Calculated properties

| Compound | Case | Functional | Remark | Average Zr nearest-neighbor distance [Å] | Smallest interatomic separation between Zr and its nearest neighbors (NN) [Å] | Largest distance from Zr to a nearest neighbor [Å] | Zr offset from the regular lattice position [Å] | Mean undoped-host bond length at the substitution site [Å] |
|---|---|---|---|---|---|---|---|---|
| zirconium-doped TiO2 in the anatase (I41/amd) structure (Zr on 6.25% of Ti sites, 1.8×10²¹ Zr atoms per cm³) | periodic array of neutral dopants, at the undoped r2SCAN lattice, site symmetry -42m | r2SCAN | not checked against measurements | 2.049 | 2.017 | 2.113 | 0.00 | 1.951 |